First-principles data

## clean tungsten (110) surface, WCl5 adsorbed on a full inhibitor layer of acetylacetone (enol) (bound by Hacac → C5H7O2* + ½ H2; 2.7 per nm²), less one molecule per cell,, 1.48 nm² periodic slab, gas held at 10 Pa
transition-state theory on rev-vdW-DF2//r2SCAN+rVV10 results
remark: not checked against measurements; with estimated vibrations
log10 of the equilibrium fractional coverage by the intact molecule, ignoring reactions (400 °C): 0.0

## amorphous HfO2 with 6.7 OH/nm², bis(ethylcyclopentadienyl)ruthenium adsorbed on a full inhibitor layer of trimethoxy(propyl)silane (bound by Si(nPr)(OMe)3 + H* → SiC5H13O2* + CH4O; 2.5 per nm²), 1.19 nm² periodic slab, gas held at 10 Pa
transition-state theory on r2SCAN+rVV10 results
remark: not checked against measurements; one patch of a glass that a learned potential made; with estimated vibrations
log10 of the equilibrium fractional coverage by the intact molecule, ignoring reactions (250 °C): -8.0

## clean ruthenium (0001) surface, (cyclopentadienyl)tris(dimethylamido)hafnium adsorbed on a full inhibitor layer of benzotriazole (bound by benzotriazole → C6H5N3*; 1.9 per nm²), less one molecule per cell,, 1.57 nm² periodic slab, gas held at 10 Pa
transition-state theory on rev-vdW-DF2//r2SCAN+rVV10 results
remark: not checked against measurements; with estimated vibrations
log10 of the equilibrium fractional coverage by the intact molecule, ignoring reactions (250 °C): -7.5

## amorphous SiO2 with 4.1 OH/nm², MoO2Cl2 adsorbed on a full inhibitor layer of (3-aminopropyl)triethoxysilane (bound by APTES + H* → SiC7H18NO2* + C2H6O; 1.4 per nm²), less one molecule per cell,, 1.45 nm² periodic slab, gas held at 10 Pa
transition-state theory on r2SCAN+rVV10 results
remark: not checked against measurements; one patch of a glass that a learned potential made; the slab has a lower form; with estimated vibrations
log10 of the equilibrium fractional coverage by the intact molecule, ignoring reactions (400 °C): -5.1